CuAgK₂Te₂ (No. 187), point defect Ba_K, 1 of 8 replaced / r2SCAN / lattice constant a: 4.670 Å / lattice constant c: 9.721 Å / mean distance from the doped site to its 12 nearest neighbours: 3.605 Å / change in volume per atom: 0.539 %
Ni₃Co₁₀Ir (No. 156), point defect Cu_Ni (site 1 of 3), with 11.1% copper / PBEsol / lattice constant a: 2.503 Å / lattice constant c: 27.93 Å / mean distance from the doped site to its 12 nearest neighbours: 2.489 Å / change in volume per atom: 0.154 %
Ni₃Pd₃FeMn (No. 99), point defect Cu_Mn, 1 of 4 replaced / PBEsol / lattice constant a: 3.717 Å / lattice constant c: 7.207 Å / mean distance from the doped site to its 12 nearest neighbours: 2.648 Å / change in volume per atom: -0.445 %
In₂Li₂STe₃ (No. 5), point defect Sb_Te (site 1 of 2), 1 of 12 replaced / r2SCAN / lattice constant a: 13.47 Å / lattice constant b: 6.420 Å / lattice constant c: 6.233 Å / mean distance from the doped site to its 4 nearest neighbours: 2.860 Å / change in volume per atom: 0.112 %